First-principles data

When AgCu (R-3m, no. 166) is calculated with HSE, the elastic tensor component C13 is 73.98 GPa, the elastic tensor component C33 is 167.5 GPa, the elastic tensor component C44 is 34.82 GPa, the ν (Hill average) is 0.356, the polycrystalline longitudinal sound velocity is 3.928 km s⁻¹ and the transverse acoustic velocity vT in polycrystalline form is 1.856 km s⁻¹.

We ran GGA-PBEsol on Pb3Mg2S3Se2 (R3m) and found that its elastic tensor component C13 is 46.61 GPa, its elastic tensor component C33 is 99.09 GPa, its elastic tensor component C44 is 42.32 GPa, its ν (Hill average) is 0.283, its polycrystalline longitudinal sound velocity is 3.992 km s⁻¹ and its transverse acoustic velocity vT in polycrystalline form is 2.197 km s⁻¹.

We ran PBEsol+D3(BJ) on AlCs2F5 (P4/mmm, no. 123) and found that its elastic tensor component C13 is 26.18 GPa, its elastic tensor component C33 is 99.81 GPa, its elastic tensor component C44 is 24.76 GPa, its ν (Hill average) is 0.254, its polycrystalline longitudinal sound velocity is 3.853 km s⁻¹ and its transverse acoustic velocity vT in polycrystalline form is 2.212 km s⁻¹.

We ran GGA-PBEsol on C4CrTi4 (I4/m, no. 87) and found that its elastic tensor component C13 is 84.41 GPa, its elastic tensor component C33 is 509.2 GPa, its elastic tensor component C44 is 129.5 GPa, its largest local magnetic moment (spin contribution) is 1.441 Bohr magnetons, its ν (Hill average) is 0.201 and its polycrystalline longitudinal sound velocity is 9.085 km s⁻¹.

We ran GGA-PBEsol on Sr3ZnN2O (P4/mmm) and found that its elastic tensor component C13 is 42.44 GPa, its elastic tensor component C33 is 194.6 GPa, its elastic tensor component C44 is 30.26 GPa, its ν (Hill average) is 0.266, its polycrystalline longitudinal sound velocity is 5.282 km s⁻¹ and its transverse acoustic velocity vT in polycrystalline form is 2.983 km s⁻¹.

We ran HSE on COZr2 (R-3m, no. 166) and found that its elastic tensor component C13 is 129.1 GPa, its elastic tensor component C33 is 338.1 GPa, its elastic tensor component C44 is 127.9 GPa, its ν (Hill average) is 0.260, its polycrystalline longitudinal sound velocity is 7.325 km s⁻¹ and its transverse acoustic velocity vT in polycrystalline form is 4.172 km s⁻¹.

When HfZn2Si (P4/mmm) is calculated with GGA-PBEsol, the elastic tensor component C13 is 81.80 GPa, the elastic tensor component C33 is 182.0 GPa, the elastic tensor component C44 is 75.17 GPa, the polarization-averaged intraband plasma energy is 6.283 eV, the ħω_p,ab is 6.572 eV and the Drude plasma frequency for light polarized along c is 5.661 eV.

We ran GGA-PBEsol on RbMgAs3O6 (R3) and found that its elastic tensor component C13 is 14.85 GPa, its elastic tensor component C33 is 71.90 GPa, its elastic tensor component C44 is 13.89 GPa, its ν (Hill average) is 0.234, its polycrystalline longitudinal sound velocity is 3.218 km s⁻¹ and its transverse acoustic velocity vT in polycrystalline form is 1.898 km s⁻¹.

We ran HSE on CuNb (P63/mmc, no. 194) and found that its elastic tensor component C13 is 121.1 GPa, its elastic tensor component C33 is 246.3 GPa, its elastic tensor component C44 is 65.14 GPa, its ν (Hill average) is 0.379, its polycrystalline longitudinal sound velocity is 5.204 km s⁻¹ and its transverse acoustic velocity vT in polycrystalline form is 2.294 km s⁻¹.

When Al3As2Sb (I-4m2, no. 119) is calculated with GGA-PBEsol, the elastic tensor component C13 is 48.71 GPa, the elastic tensor component C33 is 95.22 GPa, the elastic tensor component C44 is 45.07 GPa, the ν (Hill average) is 0.269, the empirical-model Hv is 5.325 GPa and the polycrystalline longitudinal sound velocity is 5.333 km s⁻¹.

When PbB2HfO6 (R-3) is calculated with GGA-PBEsol, the elastic tensor component C13 is 82.77 GPa, the elastic tensor component C33 is 108.5 GPa, the elastic tensor component C44 is 35.79 GPa, the ν (Hill average) is 0.317, the polycrystalline longitudinal sound velocity is 5.086 km s⁻¹ and the transverse acoustic velocity vT in polycrystalline form is 2.631 km s⁻¹.

We ran N12 on Se2Sr3Te (P-3m1, no. 164) and found that its elastic tensor component C13 is 26.51 GPa, its elastic tensor component C33 is 65.25 GPa, its elastic tensor component C44 is 31.90 GPa, its ν (Hill average) is 0.234, its polycrystalline longitudinal sound velocity is 3.933 km s⁻¹ and its transverse acoustic velocity vT in polycrystalline form is 2.316 km s⁻¹.

When chalcopyrite Sb2SiZn is calculated with GGA-PBEsol, the elastic tensor component C13 is 42.22 GPa, the elastic tensor component C33 is 85.16 GPa, the elastic tensor component C44 is 41.52 GPa, the ν (Hill average) is 0.262, the polycrystalline longitudinal sound velocity is 4.385 km s⁻¹ and the transverse acoustic velocity vT in polycrystalline form is 2.492 km s⁻¹.

We ran HSE on EuGaSiZn2 (I4mm, no. 107) and found that its elastic tensor component C13 is 33.15 GPa, its elastic tensor component C33 is 142.1 GPa, its elastic tensor component C44 is 65.03 GPa, its largest local magnetic moment (spin contribution) is 6.959 Bohr magnetons, its ν (Hill average) is 0.168 and its polycrystalline longitudinal sound velocity is 4.584 km s⁻¹.

When InAl4Sb3As2 (I-4m2) is calculated with HSE, the elastic tensor component C13 is 43.94 GPa, the elastic tensor component C33 is 90.44 GPa, the elastic tensor component C44 is 43.13 GPa, the ν (Hill average) is 0.261, the empirical-model Hv is 5.140 GPa and the polycrystalline longitudinal sound velocity is 4.883 km s⁻¹.

When AsBrMgSr (P4/nmm, no. 129) is calculated with GGA-PBEsol, the elastic tensor component C13 is 24.00 GPa, the elastic tensor component C33 is 46.71 GPa, the elastic tensor component C44 is 10.95 GPa, the ν (Hill average) is 0.308, the polycrystalline longitudinal sound velocity is 3.673 km s⁻¹ and the transverse acoustic velocity vT in polycrystalline form is 1.934 km s⁻¹.